Task: estimate the r²SCAN+rVV10 result for the reaction O-H* + HfCl4 → O-HfCl3* + HCl at a full inhibitor layer of aniline (bound by aniline → C6H6N* + H*; 1.4 per nm²) on a-SiO2 in the dried state (surface concentration of free OH: 1.4/nm²) with Si sites that are strained and exposed (1.45 nm² cell) (remark: not checked against measurements; one patch of a glass that a learned potential made; the slab has a lower form).
Answer: transition-state energy relative to the separated reactants -0.59 eV, barrier height measured from the adsorbed state 0.60 eV, inhibitor-induced shift in transition-state energy (inhibited minus uninhibited surface, each at its best site) -0.27 eV, E(adsorbed products) − E(separated reactants) -1.05 eV and energy of the separated products relative to the separated reactants -0.50 eV